{"formula": "aluminum nitride", "case": "Ge at the Al position paired with a N vacancy, net magnetization 1 μB (q = -1), 0 μB (q = -2), metastable geometry for q = -2", "xc": "DD-r2SCAN + one-dimensional multiphonon theory with HSE06 coupling", "remark": "one charge is never the lowest (negative U); a lower electronic state was found; other routes probably dominate; depends on where the coupling is taken; such values missed their lab check badly, and real capture can be far faster", "direct multiphonon electron capture cross-section at room temperature, charge state -1 [cm²]": 1.1e-18}
{"formula": "reaction of GeH₄ with HN(CH₃)₂ to form GeH₃N(CH₃)₂ and H₂ in the gas phase", "xc": "ωB97M-V//ωB97X-D3(BJ)", "Eckart-barrier tunneling enhancement factor at the highest saddle point at 100 °C": 3.9, "Eckart-barrier tunneling enhancement factor at the highest saddle point at 200 °C": 2.1, "Eckart-barrier tunneling enhancement factor at the highest saddle point at 300 °C": 1.6, "Eckart-barrier tunneling enhancement factor at the highest saddle point at 400 °C": 1.4}
{"formula": "clean Rh(111)", "case": "band of the symmetric Rh-Si stretch of Si bonded to three Rh (one mode per cell) at the reacting site after the step SiH3* → SiH2* + H* (earlier: SiH4 dissociates at its bond to H), 1.0 nm² per periodic cell", "xc": "rev-vdW-DF2", "remark": "two H had left the Si atom beforehand, which the equation doesn't show; the product may have lower forms", "mean length of the bonds involved in the stretch [angstrom]": 2.324}
{"formula": "an O vacancy with added Cl near the interface of amorphous HfO2 on amorphous SiO2", "case": "2.7 Å into the amorphous HfO2 from interface 1", "xc": "DFT (r2SCAN)", "remark": "one site in one model; includes a wider rearrangement of the stack; a lower structure may be missing; not checked against measurements", "energy of reaction for passivation, atoms referenced to Cl₂ molecules, Fermi energy at midgap of a-HfO₂ (negative = exothermic) [eV]": -1.11, "passivation energy relative to HCl less 1/2 H₂, E_F at midgap of amorphous HfO₂ (negative if exothermic) [eV]": -0.14}
{"formula": "the reaction Co(CO)3(NO)* → Co(CO)3* + NO* on Si-terminated CoSi2(111) precovered with 8.1 Cl per nm²", "case": "1.12 nm² cell", "xc": "harmonic transition-state theory on r2SCAN+rVV10//rev-vdW-DF2", "remark": "the same calculation in rev-vdW-DF2 missed its lab check on clean surfaces' barriers; the surface itself rearranges; only an estimate, as no saddle converged; may be too fast, as any rise to the separated fragments isn't counted", "log₁₀ of the forward rate constant k_f (s⁻¹) at 200 °C": -11.2, "log₁₀ of the forward rate constant k_f (s⁻¹) at 300 °C": -6.9, "log₁₀ of the forward rate constant k_f (s⁻¹) at 400 °C": -3.9, "log10 of the unblocked reaction probability per gas-surface encounter at 300 °C (no blocking by the layer)": -21.0}
{"formula": "missing O atom near the interface of amorphous SiO₂ with amorphous InGaZnO₄, atomistic model 2", "case": "within non-crystalline SiO₂, 0.4 Å from interface no. 1", "xc": "DFT (r2SCAN)", "remark": "one site in one model; a metastable level in HSE06; includes a wider rearrangement of the stack; the same calculation in HSE06 missed its lab check", "thermodynamic charge-state transition energy (+1/0) measured from the valence band top of amorphous InGaZnO₄ [eV]": 0.59}
{"formula": "InGaZnO₄ with an amorphous structure", "case": "O atom (bonded to 2 In and 1 Ga; 3.51 Å from the defect) at an O vacancy with one H 2.1 Å away (charge -1; as H on metal; the missing O was bonded to 1 Ga and 2 Zn; the metals nearest to the vacant site are Zn at 1.4 Å, Ga at 1.6 Å, Zn at 2.8 Å, Zn at 3.4 Å and Zn at 3.6 Å)", "xc": "DFT (r2SCAN)", "remark": "not checked against measurements; a learned potential made the glass; metals trap two of the electrons, and in HSE06 such forms are almost never as stable as charge +1; without the cell's charged background, about 0.2 eV higher per unit of positive charge; with the core hole its sign may differ", "O 1s BE shift (initial state only) vs. mean O BE of the defect-free film [eV]": 0.06, "O 1s binding energy shift in the initial-state approximation, relative to the same atom without the defect [eV]": -0.02}
{"formula": "Zr(CH3C(CH2)CH3)Br3 adsorbed on Al-terminated D023-ZrAl3(110)", "xc": "rev-vdW-DF2", "d_Zr–H of the adsorbed species [angstrom]": 2.25, "longest C-C bond length in the adsorbate [angstrom]": 1.56}
{"formula": "Σ3 (112) symmetric tilt grain boundary about [11̄0] in f.c.c. Ir", "case": "tension normal to the boundary at 0 K, lateral lattice fixed, 32-site bicrystal, minimum width 2.7 Å, boundary spacing 13 Å, 450 eV cutoff", "xc": "RPBE", "remark": "not checked against measurements; usually a few % past an instability", "ideal strength in tension, taken as the highest normal stress [GPa]": 32.4}
{"formula": "hydroxylated (1̄11) surface of monoclinic HfO₂ with 2.3 terminal and 2.3 bridging OH groups per nm²", "case": "Si atom (bonded to 2 Cl, and to O of the surface) of intact adsorbed SiCl2, surface concentration Γ = 0.76 nm⁻²", "xc": "r2SCAN+rVV10", "remark": "at best metastable, as a reacted form is lower", "distance from Si to its nearest bonded Cl neighbour [angstrom]": 2.12, "largest bonded Si–Cl distance [angstrom]": 2.40, "Si(adsorbate)-O(surface) bond distance [angstrom]": 1.79, "height h above the top non-H atom of the adsorbate-free slab [angstrom]": 1.4}
{"formula": "Ga–N bond scission in GaF₂(H₂O)-NHGa(OH)₂(H₂O), a molecular model of GaN, via acidic hydrolysis with H₃O⁺ in water", "case": "1 M etchant, +3 explicit H2O, hydrolytic cleavage", "xc": "r2SCAN-D4/SMD//B3LYP-D4", "remark": "this method missed its lab check; the change with temperature is unreliable; the metal has fewer neighbors than in many solids, so may react far more easily than its film; the metal may hold too few waters; ωB97M-V's barriers on metals are below measured ones; forms with a further bridge, which can be much lower, were left out", "log10 of the Eyring rate constant per bond (s⁻¹) at 80 °C and 1 M etchant": 1.3, "log10 of the Eyring rate constant per bond (s⁻¹) at 160 °C and 1 M etchant": 3.3}
{"formula": "P-4m2 phase of GaAlAs₂ in which carbon substitutes for 6.25% of the arsenic atoms (1.4×10²¹ dopants per cm³)", "case": "chemically ordered alloy, periodic neutral impurities, r2SCAN lattice of the undoped host, spin-orbit coupling neglected", "xc": "DFT (r2SCAN)", "remark": "the same calculation in HSE06 missed its lab check", "conductivity effective mass along c for the undoped host with rigid bands at the same hole concentration [mₑ]": 0.510, "conductivity effective mass perpendicular to c for the undoped host with rigid bands at the same hole concentration [mₑ]": 0.510}
{"formula": "CuCl(110)", "case": "ligand transfer Cl* + Al(CH3)3 → CH3* + AlCl(CH3)2, which hands CH3 to a top Cu atom (originally bonded to 3 Cl), 1.60 nm² slab cell", "xc": "RPBE//r2SCAN+rVV10", "remark": "not checked against measurements; the whole slab distorted, so it may not be the real surface", "E_ads of the reactant prior to reaction (more negative = stronger binding) [eV]": 0.28, "ΔE_r between separated reactants and separated products, surface in its lowest-lying structure found [eV]": -0.09}
{"formula": "reaction Ru(Me-amd)* + H* → Ru* + HMe-amd* on Al/Ru-terminated RuAl(110)", "case": "HMe-amd: N,N'-dimethylacetamidine, Me-amd: N,N'-dimethylacetamidinate", "xc": "optB88-vdW//rev-vdW-DF2", "remark": "the same calculation in rev-vdW-DF2 missed its lab check; the saddle is only one stage's, and another may be higher; DFT didn't follow the whole path", "transition-state energy relative to the separately adsorbed reactants [eV]": 1.89}
{"formula": "Q³ α-cristobalite SiO₂(101) surface (4.9 SiOH nm⁻²)", "case": "band of the bend of OH bonded to Si (mixed with the motion of the slab's own bonds; the lower in wavenumber of 2 such; one mode per cell) at the reacting site after the step Ru(chd)(CO)3 → Ru(chd)(CO)2* + CO (chd = 1,3-cyclohexadiene), 1.6 nm² per periodic cell", "xc": "DFT (PBEsol)", "remark": "not checked against measurements; the product may have lower forms", "infrared band strength per cell for out-of-plane polarisation [km/mol]": 66}
{"formula": "CH₃CHCHC(CH₃)O* → CH₃CCHC(CH₃)O* + H* on the Al-terminated NiAl(100) surface", "xc": "optB88-vdW//rev-vdW-DF2", "remark": "not checked against measurements", "ΔE_rxn (species adsorbed separately) [eV]": -0.04}
{"formula": "clean wurtzite ZnO(101̄0) slab", "case": "ordered monolayer of the alcohol C18H38O (R-OH → RO* + H*, R = octadecyl, H* on a surface anion), surface density 2.98 molecules per nm², 1 in each cell", "xc": "optB88-vdW on rev-vdW-DF2 geometries", "remark": "this kind of calculation missed its lab check; such changes were mostly too negative", "work function shift ΔΦ on coating (vacuum-level step, excluding band bending) [eV]": -0.77}
{"formula": "Ir_2 cluster on Si(111):H with each top-layer Si atom bonded to one H", "case": "lowest-energy configuration found, surface reaction allowed", "xc": "rev-vdW-DF2", "remark": "the same calculation in r2SCAN+rVV10 missed its lab check; an atom lies within the surface; it reacts with the surface, and a lower structure may well be missing", "formation energy per metal atom (reference: bulk metal) [eV]": 1.34}
{"formula": "AlH(dmap) adsorbed on Ni(111)", "case": "dmap: 1-dimethylamino-2-propoxide", "xc": "rev-vdW-DF2", "remark": "some starts fell apart, so it may be short-lived", "d_Al–H of the adsorbed species [angstrom]": 1.61}
{"formula": "oxygen vacancy in amorphous mixed In–Ta oxide, metal ratio In:Ta = 5:1", "case": "no. of sampled sites that can trap electrons: 11, Fermi level position: CBM", "xc": "HISS", "remark": "a learned potential made the glass; not checked against measurements; single trapped electrons weren't searched, and may be lower in hybrids", "percentage of sites with q = +2 as the lowest-energy charge state [%]": 55, "percentage of sites with q = 0 as the lowest-energy charge state [%]": 45}
{"formula": "amorphous mixed oxide of indium, gallium and zinc in the atomic proportions 1:4:1", "case": "Zn atom (bonded to 5 O; 3.84 Å from the defect) at an O vacancy with one H 2.0 Å away (charge -1; as H on metal; the missing O was bonded to 1 In and 2 Ga; the metals nearest to the vacant site are Ga at 1.5 Å, In at 1.6 Å, Ga at 2.3 Å, Ga at 3.3 Å and Zn at 3.6 Å)", "xc": "DFT (r2SCAN)", "remark": "such values missed their lab check; a learned potential made the glass; metals trap two of the electrons, and in HSE06 such forms are almost never as stable as charge +1", "C_Q(⁶⁷Zn) [MHz]": -16.5, "η (EFG)": 0.55}
{"formula": "β-Si₃N₄(0001) (NH₂: 6.0 nm⁻², NH: 6.0 nm⁻²)", "case": "band of the symmetric N-H stretch of weakly hydrogen-bonded NH2 bonded to Si (one mode per cell) at the reacting site before the step N-H* + B2H6 → N-B2H5* + H2, 1.5 nm² per periodic cell", "xc": "rev-vdW-DF2", "remark": "such values missed their lab check in r2SCAN+rVV10", "harmonic wavenumber [1/cm]": 3392}
{"formula": "hexagonal boron nitride", "case": "Mg at the B position, at the measured lattice, charge +1, spin 1, about C3v symmetry, nucleus: B with 3 N at 1.43 to 1.45 Å, 1.43 Å from the atom with the most spin, mean of 6 alike", "xc": "r2SCAN on HSE06 geometries", "remark": "in a test radical the isotropic part was over 25% off the all-electron value", "isotropic hyperfine parameter a for ¹¹B [MHz]": -7.25, "b(¹¹B) (A∥ = a + 2b) [MHz]": 2.15}
{"formula": "gas-phase ligand exchange between MoOF₄ and SiH₂I₂ to form MoOF₃I and SiH₂FI", "xc": "transition-state theory with Eckart tunneling on ωB97M-V//ωB97X-D3(BJ)", "remark": "not checked against measurements; part of the path wasn't followed, so the barrier may be higher", "log10 of the reaction efficiency k/k_coll at 100 °C in the high-pressure limit": -12.0, "log10 of the reaction efficiency k/k_coll at 200 °C in the high-pressure limit": -10.6, "log10 of the reaction efficiency k/k_coll at 300 °C in the high-pressure limit": -9.7, "log10 of the reaction efficiency k/k_coll at 400 °C in the high-pressure limit": -9.0}
{"formula": "ruthenium", "sg": "P6₃/mmc, no. 194", "case": "decohesion at a (0001) layer of indium atoms substituting for ruthenium, indium sheet concentration 3.95/nm², equivalent to 1 in every 4 primitive planar cells, neutral supercell, split at an interlayer distance of 2.13 Å", "xc": "DFT (r2SCAN)", "remark": "this method missed its lab check; r2SCAN probably overstates the clean faces' magnetism", "change in relaxed ideal work of fracture per In atom (energy at the new surface minus that in the bulk, negative if embrittling) [eV]": -2.37, "relative change in relaxed cleavage energy compared with the pristine crystal [%]": -26.1}
{"formula": "aluminum (111) (clean starting surface, added oxygen coverage 10.9 nm⁻²)", "case": "recoil ejection of O from the surface, one trajectory with 10.81 eV imparted along the outward normal to O lying 0.02 Å below the uppermost atom and held to the surface by 3 O-Al bonds, 0.83 nm² surface cell at 0 K", "xc": "r2SCAN molecular dynamics", "increase in potential energy at t = 4.82 fs [eV]": 1.41, "increase in potential energy at t = 10.29 fs [eV]": 4.17, "increase in potential energy at t = 15.91 fs [eV]": 6.09, "increase in potential energy at t = 24.4 fs [eV]": 7.28, "increase in potential energy at t = 34.61 fs [eV]": 8.03, "increase in potential energy at t = 44.48 fs [eV]": 8.54}
{"formula": "(110)-oriented GaAs with 3.0 × 10¹⁴ chlorine atoms/cm² added to its bare surface", "case": "recoil ejection of GaCl from the surface, single trajectory, E_recoil = 5.882 eV, GaCl with its bridging ligands kicked collectively along the outward normal, 3 Ga–As + 1 Cl–Ga bonds to the surface, Ga depth 1.91 Å below the top atom, cell area 1.35 nm², 0 K", "xc": "r2SCAN molecular dynamics", "GaCl height at 232.96 fs relative to its initial position [angstrom]": 3.50}
{"formula": "B₂H₆ on GaN(0001) where each top Ga atom carries either NH₂ (three in four) or NH₃ (one in four)", "case": "molecular adsorption, coverage 0.95 nm⁻²", "xc": "HSE06-D3//r2SCAN+rVV10", "remark": "not checked against measurements; the slab has an unscreened polarization field", "energy of adsorption, negative when adsorption is favorable [eV]": -0.27}
{"formula": "V_Si near the interface of SiO₂ on strain-relaxed Si₀.₅Ge₀.₅(001)", "case": "0.8 Å into the Si0.5Ge0.5 from interface 2, at a site bonded to 1 Ge + 2 O + 1 Si", "xc": "DFT (r2SCAN)", "remark": "one site in one model; one charge is only metastable; includes a wider rearrangement of the stack; the same calculation in HSE06 missed its lab check", "E_t − E_v (+2/+1), Si₀.₅Ge₀.₅ [eV]": -0.41, "E_t − E_v (+1/0), Si₀.₅Ge₀.₅ [eV]": -0.34}
{"formula": "interstitial Ir in amorphous Ta₃₆Si₁₄N₅₀", "case": "geometry-optimized from the largest cavities, site average", "xc": "DFT (r2SCAN)", "remark": "not checked against measurements; a learned potential made the glass; the glass settled further at some sites; an estimate, as the glass settled further at some sites", "insertion energy relative to bulk Ir [eV]": 0.51}
{"formula": "baddeleyite (zirconia)", "case": "Ca at the Zr position paired with Ti at the Zr position, charge -1, spin 1/2, about C1 symmetry, nucleus: O with 3 Zr at 2.06 to 2.15 Å, 2.74 Å from the atom with the most spin", "xc": "r2SCAN on HSE06 geometries", "remark": "this charge is never the stable one; in a test radical the isotropic part was over 25% off the all-electron value", "¹⁷O hyperfine coupling (A_xx + A_yy + A_zz)/3 [MHz]": -5.25, "anisotropic ¹⁷O hyperfine coupling constant b (A∥ = a + 2b) [MHz]": -4.36}
{"formula": "a Si dangling bond (backed by two Si and one O) near the interface of HfSiO4 on Si(001)", "case": "0.7 Å into the Si from interface 1, the upper (001) face of Si against HfSiO4, total charge 0, reaction: Si-H → H in one of that atom's back bonds", "xc": "HISS", "remark": "one path at one site in one model; the same calculation in HSE06 missed its lab check", "ΔE‡ (forward) [eV]": 2.24}